formula  space group  system  functional  remark  ionisation energy [eV]
SnGe₂Sb₆Te₁₂  -  atomically thin sheet  HSE06@PBE  -  5.09
1T-hafnium(IV) selenide  -  atomically thin sheet, 3 layers  PBE+D3(BJ)  -  5.44
GaAlP₂(112̄0)  R3m, no. 160  3.9 Å film  HSE06@PBE  -  6.31
AsSbSTe₂(010)  C2/m, no. 12  6.1 Å film  PBE  -  4.75
ZnHfO₃(112̄0)  R3c, no. 161  10.6 Å film  PBEsol  -  6.77
lead bromoiodide (PbIBr)  -  atomically thin sheet  PBE  -  6.65
zinc-blende SiSn(110)  -  8.6 Å film, hydrogen-capped  HSE06@PBE  -  4.91
beta-germanium(IV) nitride(0001)  -  6.2 Å film  LDA  -  6.46
Al₂PSb(112̄0)  R3m, no. 160  8.3 Å film  PBE  -  5.12
In2AlP3  P3m1  (11-20) surface, 8.1 Å film  r²SCAN  -  5.67
cubic scandium mononitride(001)  -  11.2 Å film  PBE  -  3.61
α-mercury(I) molybdate  -  atomically thin sheet, 2 layers  rev-vdW-DF2  -  7.09
Sr₂FeH₆(111)  Fm3̄m, no. 225  12.9 Å film  TPSS  doubtful  2.37
aluminium tantalate (AlTaO₄)  -  slab cut parallel to the (001) plane, about 10 Å thick  HSEsol  -  8.01
W₂Mo₂S₅Se₃  Cm, no. 8  atomically thin sheet, 2 layers  PBE+D3(BJ)  doubtful  4.92
Sc2TaNbO8  Immm  (001) surface, 6.8 Å film  r²SCAN  -  7.34
Sn₂Ge₄Se₃Te₃(010)  Cm, no. 8  6.3 Å film  PBE  -  4.65
rutile hafnium dioxide(001)  -  11.3 Å film  HSE06@PBE  -  6.73
zinc-blende SiGe(110)  F4̄3m, no. 216  7.9 Å film, hydrogen-capped  LDA  -  4.38
WMoS₂Te₂  -  atomically thin sheet  PBE  doubtful  5.75
lonsdaleite germanium(112̄0)  -  6.0 Å film, hydrogen-capped  HSEsol  -  5.44
Mo₂Se₂STe  -  atomically thin sheet  PBEsol  -  5.25
chalcopyrite Ga₂PAs(110)  -  13.7 Å film  PBEsol  -  5.09
gamma-YDS(010)  -  16.2 Å film  rev-vdW-DF2  -  6.65